We ran HSE06+D3(BJ) on trigonal S3 Se2 Te1 Zr3 (space group P3m1) and found that its density of states within about 0.2 eV of the Fermi level is 0.145 states/eV per atom.
We ran GLLB-SC on rhombohedral Ca1 O8 Rb2 Se2 (space group R3̄m) (-0.75% biaxial strain parallel to (0001)) and found that its mean electron mass is 0.62 electron masses.